Calculated properties

In₂PdRh (Fm3̄m, #225), (1 1 0)-oriented surface | learned potential, on a structure that it relaxed and DFT didn't | adsorption energy of C by a learned potential, on a structure that it relaxed and DFT didn't 3.57 eV | adsorption energy of CH3 by a learned potential, on a structure that it relaxed and DFT didn't 0.90 eV | adsorption energy of C less that of CH3 by a learned potential, on a structure that it relaxed and DFT didn't 2.67 eV